Calculations on CaF2-type cobalt disilicide (single-crystalline, (110) top surface, I ∥ [1-10], specularity parameter p = 0 at all surfaces) with r2SCAN + a Boltzmann size-effect model (remark: not checked against measurements; its bulk resistivity comes from a calculation that missed its lab check) yield a thin-film resistivity at 295 K and 5 nm thickness of 17.5 uOhm cm, a thin-film resistivity at 295 K and 10 nm thickness of 13.2 uOhm cm and a thin-film resistivity at 295 K and 20 nm thickness of 10.9 uOhm cm.